DFT results

We ran rev-vdW-DF2 on solid Rh(C15H23Si2)(cod) (C15H23Si2 has SMILES C[Si](C)(C)c1cc([Si](C)(C)C)[c-]2ccccc12) (molecular crystal, space group P21/c, 4 formula units per primitive cell, hypothetical packing copied from the Co analogue) and found that its mean Rh-C bond length is 2.211 Å, its closest approach of hydrogen atoms in different molecules is 2.10 Å, its intermolecular d_min(C···H) is 2.71 Å and its closest approach of carbon atoms in different molecules is 3.43 Å.